Q: What does LDA give for ZnCdSe2 in R3m (1 + 1 superlattice)?
A: The volume is 24.2 Å³/atom.

Q: What does PBEsol give for rhombohedral CeSnO4 in R-3m (2/2 superlattice)?
A: The shear modulus (Hill average) is 65.94 GPa, the Young's modulus (Hill average) is 177.7 GPa, the Poisson's ratio (Hill average) is 0.347, the longitudinal speed of sound in a polycrystal is 6.177 km/s, the transverse speed of sound in a polycrystal is 2.989 km/s and the elastic Debye temperature is 435.6 K.